Computed values

Calculations on the (122) surface of Zr2Ni5Rh [Amm2] with r2SCAN yield a surface formation energy of 2.33 J m⁻².

With r²SCAN+U, we obtain for MnSiAs2O6 [P21/c] a shear modulus G of 11 GPa and a modulus of elasticity of 29 GPa.